Computed values

pyrite-type OsS2, Ta_Os, x_Ta = 12.5%
functional: DFT-PBEsol
total magnetic moment per cell: 1.099 Bohr magnetons
largest single-site spin moment (m_max): 0.421 Bohr magnetons

Zn6S2Se3Te (space group P3m1), Sb_Se (site 1 of 3), site fraction 1/9
functional: PBEsol+D3(BJ)
remark: doubtful
total magnetic moment per cell: 0.132 Bohr magnetons
largest single-site spin moment (m_max): 0.024 Bohr magnetons